Computed values

ordered Sn0.25Si0.75C in P-43m, substitutional bismuth on the tin site (Bi_Sn), 1 in every 8 substituted by GFN1-xTB (tight binding) => calculated maximum bandgap in the neighbourhood of the Fermi energy 2.162 eV, calculated occupied-unoccupied gap 0.000 eV
TiNbCN(11-20) surface in R3m, 4.6 Å slab by PET-MAD-S 1.6 (machine-learned potential) => surface energy σ 3.3 J m⁻²